When MnCrFe8B4Si2 (I4/m, No. 87) is calculated with DFT-LDA (remark: doubtful: it includes the strain energy of another functional's geometry), the excess enthalpy over a mechanical mixture of I4/mcm MnFe4B2Si and I4/mcm CrFe4B2Si is 2.266 meV atom⁻¹.